DFT results

Task: estimate the HSE result for trigonal InNbTaGe (No. 164) (remark: doubtful: it relaxed to a cell whose proportions differ from the given one's by over 8%).
Answer: lowest zone-center optical phonon frequency (negative if imaginary) 64.96 1/cm

Task: estimate the rigid-ion Morse (force field) result for monoclinic ordered Ca<sub>0.2</sub>Sr<sub>0.8</sub>O (No. 12).
Answer: lowest zone-center optical phonon frequency (negative if imaginary) 93.31 1/cm

Task: estimate the MACE-MPA-0 (machine-learned potential) result for tetragonal AlMo<sub>2</sub>Ti<sub>3</sub> (No. 123).
Answer: lowest zone-center optical phonon frequency (negative if imaginary) 96.28 1/cm

Task: estimate the HSE06+D3(BJ) result for monoclinic C<sub>5</sub>H<sub>4</sub>N<sub>2</sub>O<sub>2</sub> (No. 11) (at a pressure of 2 GPa).
Answer: lowest zone-center optical phonon frequency (negative if imaginary) 51.12 1/cm

Task: estimate the PET-MAD-S 1.6 (machine-learned potential) result for trigonal ZnGeSe (No. 156).
Answer: lowest zone-center optical phonon frequency (negative if imaginary) -32.84 1/cm

Task: estimate the PET-OMat-S (machine-learned potential) result for orthorhombic Ni<sub>3</sub>MnFe (No. 63).
Answer: lowest zone-center optical phonon frequency (negative if imaginary) 109.3 1/cm

Q: What does MACE-MPA-0 (machine-learned potential) give for trigonal HgCdBeSe<sub>3</sub> (No. 156)?
A: The lowest zone-center optical phonon frequency (negative if imaginary) is 23.50 1/cm.

Q: What does PET-OMat-S (machine-learned potential) give for monoclinic V<sub>3</sub>CrP<sub>4</sub> (No. 6)?
A: The lowest zone-center optical phonon frequency (negative if imaginary) is 183.0 1/cm.